Calculated properties

MACE-MPA-0 (machine-learned potential) run on Ca3Pt4Zn7 in P-1, Ta substituting for Ca (18-fold site), 1 in 6 finished: substitution energy = 2.34 eV
GGA-PBEsol run on CaNb6Sn6 in P6/mmm, hexagonal, Pb_{Sn} (site 2 of 3), 1-in-18 replacement finished: substitution energy = 0.66 eV
GGA-PBEsol run on TiWCo3Al3 in P-4m2, tetragonal, Ni_{Co} (next to 4 Al, 4 Co and 4 W), 1-in-12 replacement (remark: doubtful) finished: substitution energy = -0.24 eV
HSE06 hybrid DFT run on corundum-type gallium oxide, Bi_{Ga}, 1-in-16 replacement finished: substitution energy = 4.26 eV
r2SCAN meta-GGA run on TaCoCuAl in F-43m, Mn substituting for Co, 1 in 8 (remark: doubtful) finished: substitution energy = 0.60 eV
HSE06 hybrid DFT run on Sr2PbO4-type cadmium stannate, Ge_{Cd}, 1-in-8 replacement finished: substitution energy = 1.01 eV
WC run on La3FeAl3Si2 in P31m, trigonal, Ge_{Si}, 1-in-6 replacement (remark: doubtful: it includes the strain energy of another functional's geometry) finished: substitution energy = -0.29 eV
r2SCAN meta-GGA run on Sr4Ti4O11 in Pmm2, orthorhombic, N_{O} (site 1 of 5), 1-in-22 replacement finished: substitution energy = 3.21 eV
DFT-LDA run on Ag4Al3 in I4mm, tetragonal, Pb_{Al} (site 1 of 3), 1-in-15 replacement (remark: doubtful: it includes the strain energy of another functional's geometry) finished: substitution energy = 0.90 eV
r2SCAN meta-GGA run on CaLa2SnN in P2/m, monoclinic, P_{N}, 1-in-6 replacement (remark: doubtful) finished: substitution energy = 1.19 eV
GGA-PBEsol run on TlSnCl3 (thallium tin trichloride) in R3c, rhombohedral, S_{Cl}, 1-in-18 replacement finished: substitution energy = 1.84 eV
PET-OMat-S (machine-learned potential) run on WZ indium arsenide, Se_{In}, 1-in-18 replacement finished: substitution energy = 1.92 eV
DFT-LDA run on In4PAsSb2 in P3m1, trigonal, Bi_{As}, 1-in-4 replacement (remark: doubtful: it includes the strain energy of another functional's geometry) finished: substitution energy = 0.56 eV
HSE06+D3(BJ) run on Hf3STe5 in P3m1, trigonal, Se_{Te} (site 5 of 5), 1-in-20 replacement (remark: doubtful: it includes the strain energy of another functional's geometry) finished: substitution energy = -0.73 eV
HSE06 hybrid DFT run on IrBiS in Pca21, Pb substituting for Bi, 1 in 8 (remark: doubtful: it includes the strain energy of another functional's geometry) finished: substitution energy = 0.95 eV
GGA-PBEsol run on Mg3Zr2 in R-3m, rhombohedral, Ti_{Zr}, 1-in-14 replacement finished: substitution energy = 0.15 eV